formula	space group	case	theory	remark	migration energy Em at ΔV/V0 = -1.5% (hydrostatic) [eV]	migration energy Em at ΔV/V0 = +1.5% (hydrostatic) [eV]	diffusion barrier at -2% equibiaxial strain in the (001) plane [eV]	migration energy at -1% strain under uniaxial stress along [100], most favorable orientation [eV]	migration energy at +1% strain under uniaxial stress along [100], most favorable orientation [eV]
hexagonal La2O3	P-3m1	Ca migration by the interstitial mechanism, path: the lowest for long-range travel within one plane, charge +2	DFT-r2SCAN	not checked against measurements	1.840	1.413	1.095	1.546	1.623